With r²SCAN+rVV10, we obtain for Na2SrZnSb2 (Pmc21) a mh* (∥ a) of 0.17 m0, a hole effective mass along c of 0.82 m0 and a hole effective mass along the b axis of 6.4 m0.
Calculations on the calcium tin sulfide Ca₅Sn₃S₁₁ (P-1) with r²SCAN+rVV10 yield a hole effective mass at 2° from [1−10] of 0.70 m0, a hole effective mass at 2° from [110] of 8.7 m0 and an effective hole mass along a direction tilted 2° from the normal to the a–b plane of 41 m0.